First-principles data

According to DFT-r2SCAN, Mo (molybdenum) (space group Im-3m) (under uniaxial compression along [111], all other stress components relaxed) has a d(Mo–Mo) of the most stretched bond at a compressive strain of 10% of 2.786 Å.